{"compound": "Li5AlSiSe2", "space_group": "P-3m1", "system": "Vac_Se[0] defect, under selenium-rich conditions", "method": "r²SCAN", "energy of formation [eV]": 5.0}
{"compound": "Mg3HgTe4", "space_group": "I-42m", "system": "neutral Te vacancy, Te-rich", "method": "r2SCAN+rVV10", "energy of formation [eV]": 2.6}
{"compound": "Ba8Bi3AsSe2", "space_group": "C2", "system": "neutral Se vacancy, Se-rich", "method": "r²SCAN", "energy of formation [eV]": 4.9}
{"compound": "K18Ni10Sn11O40", "space_group": "P1", "system": "Vac_Sn[0] defect, under tin-rich conditions", "method": "r2SCAN+U", "energy of formation [eV]": 1.0}
{"compound": "NaSi6N4", "space_group": "Cc", "system": "neutral N vacancy, N-rich", "method": "r²SCAN", "energy of formation [eV]": 4.4}
{"compound": "PbBe4TiO7", "space_group": "P63mc", "system": "neutral O vacancy, O-rich", "method": "r²SCAN", "energy of formation [eV]": 6.6}
{"compound": "FeCo3Pt2", "space_group": "Cmmm", "system": "Vac_Fe[0] defect, under iron-rich conditions", "method": "r²SCAN", "energy of formation [eV]": 2.2}
{"compound": "Chevrel-phase Mo3S4", "system": "Vac_S[0] defect, under sulfur-rich conditions", "method": "r²SCAN", "energy of formation [eV]": 2.7}